DFT results

Cl-passivated Si(001)-(2×1) with rebonded SB step edges, reaction Ge2H6(g) + Cl* → GeH3* + GeH3Cl(g) (exchange with a surface group; the two bonds swap partners) at a surface Si atom that is rebonded to a step, surface cell area 4.73 nm² by HSE06-D3(BJ)//r2SCAN+rVV10 (remark: not checked against measurements) -> activation barrier (from the adsorbed state) 2.22 eV, transition-state energy (relative to the separated reactants) 1.80 eV, overall barrier (largest rise from any state to a later one, desorption included) 2.22 eV